Formula & System & Theory & Remark & (0/2-) CTL below the CBM [eV] \\
\hline
interstitial O in amorphous InGaZnO4 (cooled at 3 K/ps) & at a site where it rests at charge 0 as a peroxide ion, with O bonded to Zn at 2.08 Å, Ga at 2.20 Å, Zn at 2.21 Å, and O bonded to Ga at 1.93 Å, In at 2.20 Å & HSE06 (relaxed in HSE06) & a learned potential made the glass; not checked against measurements, and a related check on crystals missed; the RPA puts such levels lower in energy; one site in one model & 0.75 \\